DFT results

formula & symmetry & case & functional & remark & result \\
\hline
rock-salt LaSe & Fm$\bar{3}$m & - & GGA-PBE & without LO-TO splitting & highest phonon wavenumber at q = 0 (without LO–TO splitting) 177 1/cm \\
Mg$_2$O$_5$Zn$_3$ & I$\bar{4}$m2 & - & SevenNet-0 (machine-learned potential) & - & bulk modulus 122 GPa \\
GeO$_2$Pb & P4mm & - & r2SCAN+rVV10 & doubtful: it includes the strain energy of another functional's geometry & formation energy from the elements -1.3 eV atom⁻¹ \\
InGa2BN4 & P3m1 & - & DFT-LDA & - & calculated E$_g$^dir 0.861 eV \\
AlZrCN & P4/mmm & -0.75% biaxial strain in the (001) plane & GGA-PBE & without LO-TO splitting & highest phonon wavenumber at q = 0 (without LO–TO splitting) 583 1/cm \\
SnSi7C8 & P3m1 & - & r2SCAN+D3(BJ) & - & lowest optical-branch frequency at the BZ center (negative for an imaginary mode) 81.48 1/cm; mean clamped-ion dielectric constant 6.923; direction-averaged n(0) 2.631; optical anisotropy Δn (n$_e$ − n$_o$) 0.082 \\
Hf$_2$O$_8$SnZr & I$\bar{4}$2m & - & HSE06@PBE & - & calculated E$_g$^dir 5.622 eV \\
Sc3AlN4 & P-43m & -1.5% uniaxial strain along [110] & GGA-PBEsol & - & harmonic mean of the directional hole effective masses 2.090 m_e; E$_{strained}$ − E$_{unstrained}$ 1.408 meV per atom; uniaxial stress (tension positive) -2.251 GPa \\
Cd$_2$HgTe$_3$ & I$\bar{4}$m2 & - & GGA-PBE & - & C44 18.38 GPa; polycrystalline Poisson's ratio ν (Hill average) 0.332; longitudinal wave velocity of the polycrystalline aggregate 2.930 km/s; aggregate shear-wave velocity V$_S$ 1.468 km/s; Debye temperature from elastic wave velocities 148.3 K \\
Ga$_2$Li$_2$SeTe$_3$ & Fmm2 & - & MACE-MPA-0 (machine-learned potential) & - & lowest optical-branch frequency at the BZ center (negative for an imaginary mode) -126.2 1/cm \\
Cu & Fm$\bar{3}$m & - & DFT-LDA & - & mean density of states in a window of roughly ±0.2 eV centred on E$_F$ 0.298 states/eV per atom; mean Fermi speed 10.96 10⁵ m/s \\
LaNi$_2$O$_6$Y & P4/mmm & - & GGA-PBE & - & volume per atom 11 Å³/atom \\